| Formula | Space group | System | Theory | Valence band maximum below the vacuum level [eV] |
|---|---|---|---|---|
| (110)-oriented MgTe surface | #136 | terminated by half a plane of Mg2Te2, with Mg beneath, from the bulk band edges | HSE06 | 6.67 |
| (001)-oriented C6H16Ag2Cl4N2 surface | #14 | Cl-terminated, with H beneath, from the bulk band edges | r²SCAN+rVV10 | 6.55 |